Formula & Symmetry & Case & Theory & Remark & Surface energy [J/m²] \\
\hline
ScRuPtSn & I-4m2 & (100) surface, 6.4 Å film & PBEsol & - & 1.8 \\
hexagonal BaZn & P63/mmc & (10-10) face, 12.0 Å film & HISS & doubtful: it includes the strain energy of another functional's geometry & 0.5 \\